Computed values

Crystal & Space group & Case & Method & Remark & Result \\
\hline
orthorhombic WO2Cl2 & Pmc2_1 & point defect V_O, site 2a at 0 0.01 0.23 & HSE06 & further charges may be stable & trap level Et − Ev (+2/+1) 2.01 eV; trap depth Ec − Et (+2/+1) 1.18 eV \\
(10-14)-oriented rhombohedral ZnMgTeSe surface & R3m & Zn termination above TeSe, from the bulk band edges & r2SCAN+rVV10 & - & ionization potential (IP) 5.35 eV \\
orthorhombic magnesium molybdenum nitride (Mg3MoN4) & Pmn2_1 & point defect Mo_Mg, site 4b at 0.25 0.33 0.5 & HSE06 & - & trap level Et − Ev (+4/+3) 0.70 eV; trap depth Ec − Et (+4/+3) 3.55 eV; trap level Et − Ev (+3/+2) 1.37 eV; trap depth Ec − Et (+3/+2) 2.89 eV; trap level Et − Ev (+2/+1) 2.15 eV; trap depth Ec − Et (+2/+1) 2.11 eV \\
orthorhombic barium copper tin selenide (BaCu2SnSe4) & Ama2 & (100) surface plane, half a layer of Ba termination above Se, from the bulk band edges & HSE06 & - & ionization potential (IP) 4.25 eV \\